First-principles data

ZnPtCa [P-62m] by r2SCAN → intraband plasma frequency 4.44 eV, v$_F$,rms 7.41 ×10⁵ m/s, product of resistivity and mean free path 19.2 ×10⁻¹⁶ Ω m², min. plasma freq. 4.33 eV, ħω_p (max) 4.50 eV, electrical resistivity times electron mean free path (ρ·λ) for transport along the best axis 18.7 ×10⁻¹⁶ Ω m²
SnLa$_4$SiTe$_2$ [P2/m] by r2SCAN+rVV10 → intraband plasma frequency 1.10 eV, v$_F$,rms 3.44 ×10⁵ m/s, product of resistivity and mean free path 151 ×10⁻¹⁶ Ω m², min. plasma freq. 0.98 eV, ħω_p (max) 1.21 eV, electrical resistivity times electron mean free path (ρ·λ) for transport along the best axis 136 ×10⁻¹⁶ Ω m²
Ag$_2$CuPd$_6$ [C2/m] by r2SCAN → intraband plasma frequency 3.92 eV, v$_F$,rms 2.99 ×10⁵ m/s, product of resistivity and mean free path 13.6 ×10⁻¹⁶ Ω m², min. plasma freq. 3.18 eV, ħω_p (max) 4.39 eV, electrical resistivity times electron mean free path (ρ·λ) for transport along the best axis 12.0 ×10⁻¹⁶ Ω m²
Hg2SiF5 [Cm] by r2SCAN+rVV10 → intraband plasma frequency 3.49 eV, v$_F$,rms 13.1 ×10⁵ m/s, product of resistivity and mean free path 52.6 ×10⁻¹⁶ Ω m², min. plasma freq. 0.11 eV, ħω_p (max) 6.03 eV, electrical resistivity times electron mean free path (ρ·λ) for transport along the best axis 17.6 ×10⁻¹⁶ Ω m²